DFT results

| Compound | System | Method | Remark | Result |
|---|---|---|---|---|
| elementary step CO* -> C* + O* on the Ir(100) surface | - | r2SCAN+rVV10//rev-vdW-DF2 | not checked against measurements | energy of reaction with all species adsorbed separately 0.64 eV |
| hydroxylated m-ZrO2(-111) (4.5 μ-OH per nm²) | band of the Zr-O stretch of O bonded to Hf and Zr (mixed with the symmetric Hf-O stretch of O bonded to Hf and Zr; the higher in wavenumber of 2 such; one mode per cell) at the reacting site after the step O-H* + O-HfCl3* → (O)2HfCl2* + HCl (earlier: HfCl4 binds at O-H and loses Cl as HCl), 1.3 nm² cell | PBEsol | the product may have lower forms | mean bond distance of the stretching bonds 1.936 Å |
| (0001) face of β-Si3N4 bearing 6.0 NH2 and 6.0 NH per 100 Å² | reaction N-Si(SiCl3)(NH2)2* + NH3 → N-Si(NH2)3* + SiHCl3 (co-reactant's ligand exchange; following N-H* + Si2Cl6 → N-Si(SiCl3)Cl2* + HCl and then N-Si(SiCl3)Cl2* + NH3 → N-Si(SiCl3)Cl(NH2)* + HCl and then N-Si(SiCl3)Cl(NH2)* + NH3 → N-Si(SiCl3)(NH2)2* + HCl; the grafted Si is bonded to one NH of the surface; SiCl3 = trichlorosilyl), 1.50 nm² cell | transition-state theory on HSE06-D3(BJ)//r2SCAN+rVV10 with a ωB97M-V cluster correction | r2SCAN+rVV10 missed its lab check on barriers | decadic logarithm of the unimolecular rate constant (s⁻¹) for reaction of the adsorbed complex at 300 °C 5.0; decadic logarithm of the unimolecular rate constant (s⁻¹) for reaction of the adsorbed complex at 400 °C 5.8 |
| amorphous InGaZn4O7 capped with amorphous Al2O3 | added F atom (bonded to 2 In at 2.10 to 2.14 Å with an angle of 106°; 1.0 Å into the amorphous InGaZn4O7 from the interface) at an O vacancy with added F (charge +1; 1.0 Å into the amorphous InGaZn4O7 from the interface) in a stack | HSE06 ΔSCF | atoms' shifts narrowly missed their lab check; one small model of the interface; includes a wider rearrangement of the stack | F 1s peak position (binding energy, amorphous InGaZn4O7 VBM at zero, calibrated to one experimental peak) 682.82 eV |
| SiH2I2 adsorbed on bare TiN(111), ending in Ti | coverage 1.08 per nm², reacted: split into SiH (on Ti), H (on Ti) and 2 × I (on Ti), 1 Si-H and 2 I-Si bonds opened | r2SCAN+rVV10 | the program warned about an electronic state; may include a change of the slab's magnetic state; the slab's magnetism is unchecked; the slab's magnetism is probably much exaggerated | total Bader charge of the atoms originally in the adsorbate -3.21 e; work function change upon adsorption -0.37 eV; adsorbate magnetic moment, Hirshfeld spin analysis, magnitude 0.13 μ_B |
| cubic SrTiO3 (Pm-3m) with Nb at 6.25% of the Ti positions and a dopant density of 1.0 × 10²¹ /cm³ | periodic array of neutral dopants, at the undoped r2SCAN lattice, no spin-orbit coupling | LAK on r2SCAN geometries | not checked against measurements; forms that distort the whole host were lower | ratio of doped to pristine band group velocity at the Fermi level, with supercell folding corrected for 1.03; Bloch spectral weight of the unfolded band at the Fermi level E_F 96 %; projection of the band onto Nb atoms at the Fermi surface 5.3 %; contribution of the replaced host atom to the band at the Fermi surface before doping 6.1 % |
| Si(100)-(2×1)-H with singly H-terminated dimer atoms | reaction Si-H* + Co(iPr-amd)2 → Si-Co(iPr-amd)* + HiPr-amd (ligand exchange on a hydrogen-ended surface; iPr-amd = N,N'-diisopropylacetamidinato), 1.18 nm² cell | r2SCAN+rVV10 | a structure isn't fully relaxed; crowded by its periodic images | ZPE(TS) − ZPE(separated reactants) -0.07 eV |
| the aqueous cleavage of the Si-N bond of Si(NH2)2(OH)-NHSiH3 (a cluster model of silicon nitride) by HF | 1 further explicit water, etchant at 1 mol/L, associative path | ωB97M-V/SMD//B3LYP-D4 | this method missed its lab check | Gibbs free energy of association of the separated reactants into the reactant complex at 25 °C 5.2 kJ/mol; ΔG of TS1 for Si-F bond formation at 25 °C with respect to the separate reactants 13.1 kJ/mol; free energy of intermediate 1 (adduct) at 25 °C with respect to the separated reactants -55.4 kJ/mol; ΔG(separated reactants → TS2) at 25 °C with 2 H transfers in TS2 21.4 kJ/mol; ΔG(separated reactants → adduct Int2) at 25 °C -3.8 kJ/mol; Gibbs free energy of TS3 (Si-N bond cleavage) relative to the separated reactants at 25 °C 4.1 kJ/mol |
| protonolysis reaction ZrCl2F2(g) + HF(g) → ZrClF3(g) + HCl(g) | - | ωB97X-D3(BJ) | - | d(Zr–F) of the new bond in the first product 1.89 Å; Zr–F Mayer bond order in the first product (new bond) 0.94; charge on Zr in the first product from Hirshfeld population analysis 0.96 e; length of the newly formed H–Cl bond in the second product 1.28 Å; Mayer bond order of the new H-Cl bond in the second product 0.99 |
| adsorbate-free Cu (111) facet | O atom (in CO; bonded to C) of the adsorbed product of the step CoCp(CO)2 → Co(C5H5)(CO)* + CO*, coverage 1.14 per nm² | r2SCAN ΔSCF on r2SCAN+rVV10 geometries | its lab check passed, but had no case like this; not fully relaxed in its magnetic state; the product may have lower forms | BE(O 1s) relative to the Fermi edge with single-line experimental calibration 531.40 eV |
| amorphous In-Zn oxide (In:Zn = 5:1) | 12 Zn atoms, defect-free, quenched sample 7 | r2SCAN | not checked against measurements; a learned potential made the glass | mean initial-state 1s binding energy of the 8 Zn atoms bound to 4 O minus that of all Zn atoms 0.09 eV; mean initial-state 1s binding energy of the 4 Zn atoms bound to 5 O minus that of all Zn atoms -0.17 eV |
| Mo(110) with half a monolayer of O adsorbed at three-fold hollows in a (2×1) pattern | Hf atom (in C12H27HfO3; bonded to 3 O, and to 2 O of the surface) of reacted Hf(OtBu)4 (split into C12H27HfO3 (on O) and C4H9O (on Mo)), coverage 0.55 per nm² | r2SCAN ΔSCF on r2SCAN+rVV10 geometries | not checked against measurements; other products may be lower; less sure for a transition metal in a compound | core-level Hf 4f7/2 binding-energy shift (relative to Hf bonded to 4 O in gaseous Hf(OtBu)4, after adding the adsorbate-free surface's work function) -0.03 eV; initial-state part of the Hf 4f7/2 shift (relative to Hf bonded to 4 O in gaseous Hf(OtBu)4, after adding the adsorbate-free surface's work function) 1.77 eV; final-state (screening) part of the Hf 4f7/2 shift (relative to Hf bonded to 4 O in gaseous Hf(OtBu)4, after adding the adsorbate-free surface's work function) -1.80 eV |